DFT results

When an O atom (bonded to 1 H at 0.98 Å and 2 Al at 1.77 to 1.81 Å; bonded to the added H; 4.9 Å into the amorphous Al2O3 from the interface at the Ga face (0001) of Al0.25Ga0.75N) at interstitial H (charge +1; 4.9 Å into the amorphous Al2O3 from the interface at the N face (000-1) of Al0.25Ga0.75N) in a stack of Al₂O₃ film on the Al₀.₂₅Ga₀.₇₅N(0001) substrate is calculated with HSE06 hybrid DFT (remark: one small model of the interface; the glass has partly ordered), the ground-state IAO charge of O is -0.79 e.